Simulation summary

Intact adsorbed AlMe2(OiPr) on clean Cu(111) (at a coverage of 0.67/nm²) was studied in r2SCAN on r2SCAN+rVV10 geometries, where its Φ (with adsorbate) equals 4.43 eV.
Intact adsorbed Mo(NtBu)2(NMe2)2 on Ru(0001) surface with a 1/4 ML p(2×2) oxygen adlayer in hcp hollow sites (at a coverage of 0.57/nm²) was studied in r2SCAN on r2SCAN+rVV10 geometries, where its Φ (with adsorbate) equals 3.75 eV.